Calculated properties

monoclinic Ga₂Ca₆O in P2₁/c, #14; DFT (r2SCAN); formation energy -0.94 eV per atom
Cu3ScO6 in Ia-3; r2SCAN+U; formation energy -1.23 eV per atom
triclinic WNbCsO₅F₂ in P1, #1; r2SCAN+rVV10; formation energy -2.84 eV per atom
orthorhombic In₂Si₅N₈ in Pmn2₁, #31; DFT (r2SCAN); formation energy -0.86 eV per atom
trigonal Co₃Fe₂Hf in P3̄m1, #164; DFT (r2SCAN); formation energy -0.20 eV per atom
orthorhombic WYN₃ in Pna2₁, #33; HSEsol; formation energy -1.13 eV per atom
monoclinic ZnMg₃Ca₂As₂P₂ in Pm, #6; DFT (r2SCAN); formation energy -1.06 eV per atom
hexagonal W₇TaTiCsSi₁₈N₃₆ in P6̄m2, #187; DFT (r2SCAN); formation energy -1.14 eV per atom
Ba6Ca2Bi3AsSe2 in C2; DFT (r2SCAN); formation energy -1.50 eV per atom
BaAg2GeS4 in I-42m; DFT (r2SCAN); formation energy -0.93 eV per atom
rhombohedral Ti₃Au₄O₈ in R3̄m, #166; DFT (r2SCAN); formation energy -1.92 eV per atom
orthorhombic MgCaSiS₄ in Pnma, #62; DFT (r2SCAN); formation energy -1.55 eV per atom
tetragonal TlHf₂Si₂Sb₂ in I4/mmm, #139; DFT (r2SCAN); formation energy -0.39 eV per atom
tetragonal HfGeO₄ in I4₁md, #109; DFT (r2SCAN); formation energy -2.69 eV per atom
ScZrBi2 in Pnnm; r2SCAN+rVV10; formation energy -0.66 eV per atom
cubic Hf₃Te₂O₁₂ in Ia3̄d, #230; DFT (r2SCAN); formation energy -2.32 eV per atom
monoclinic HfLa₆BaRb₈O₁₆ in C2/m, #12; r2SCAN+rVV10; formation energy -2.83 eV per atom
monoclinic MnLi₃₁O₈SeCl₁₅ in P2, #3; DFT (r2SCAN); formation energy -1.96 eV per atom
monoclinic ordered In₀.₈₇₅Al₀.₁₂₅As in C2, #5; r2SCAN+rVV10; formation energy -0.39 eV per atom
orthorhombic MoB in Pnma, #62; DFT (r2SCAN); formation energy -0.49 eV per atom; vs expt.: MoB (phase not stated): formation enthalpy -88 kJ/mol, or -0.456 eV/atom
rhombohedral VK₂Te₃O₁₂ in R3̄m, #166; r2SCAN+rVV10; formation energy -1.64 eV per atom
tetragonal Sn₈Al₁₁Mg₈As₂₇ in I4̄, #82; r2SCAN+rVV10; formation energy -0.45 eV per atom
K4Li3Tl2Ga3F18 in Immm; DFT (r2SCAN); formation energy -2.95 eV per atom
rhombohedral Ti₃Zn₄Ge₃O₁₆ in R32, #155; hybrid DFT (HSE06); formation energy -2.18 eV per atom